Rb3K3TeS2Se3 [#146] by HSE => formation enthalpy -1.01 eV/atom
InAlZnO4 [#160] by LDA (remark: doubtful: it includes the strain energy of another functional's geometry) => formation enthalpy -2.40 eV/atom
LaInAlGe2 [P3m1] by r²SCAN => formation enthalpy -0.47 eV/atom
CuAlO2 [Pna21] by AM05 => formation enthalpy -1.88 eV/atom
TlRhF6 [R-3] by GGA-PBEsol => formation enthalpy -1.65 eV/atom
Sc2TiZn6 [#191] by rVV10 (remark: doubtful: it includes the strain energy of another functional's geometry) => formation enthalpy -0.28 eV/atom
Sc2AsSe [#59] by GGA-PBEsol => formation enthalpy -1.59 eV/atom
Be2CdZn2Te5 [#160] by GGA-PBEsol => formation enthalpy -0.33 eV/atom
ordered RbMgP0.5Sb0.5 [#99] by r²SCAN => formation enthalpy -0.73 eV/atom
In3Zn [#221] by PET-OMAD-S (machine-learned potential) => formation enthalpy 0.09 eV/atom
Zr2HgN [#63] by r2SCAN+D3(BJ)+SOC => formation enthalpy -1.24 eV/atom
FrRbNa2OBr2 [#107] by r²SCAN => formation enthalpy -1.66 eV/atom